formula	symmetry	case	method	computed band gap [eV]
La4Bi2AsN2	C2/m	(010) surface, 6.2 Å film	HSE06	0.00
M-type gadolinium tantalate	-	(010) slab, film thickness 16.5 Å	HSE12	5.67
Na2OsRuF12	C2	-	HSE06	2.83
copper stannate	R-3	-	PBEsol	0.00
Ag3Br6Cl2I	C2/m	-	HISS+SOC	1.67
Cu2Ni4Pt	P-1	-	r²SCAN+rVV10	0.00
MgHgSe2	Cm	-	PBEsol	0.58
Ag2ZnSiSe2Te2	Fmm2	-	BEEF-vdW	0.00